SF₆ on fluorinated β-phase Ga₂O₃(010) with terminal and bridging F densities of 2.9 and 8.7 nm⁻², undissociated, 0.73 molecules/nm² by r²SCAN+rVV10 (remark: the surface is metastable, as it has a lower form) => shortest bond from adsorbate F to surface Ga 2.48 Å, largest change in S-F bond length on adsorption 0.048 Å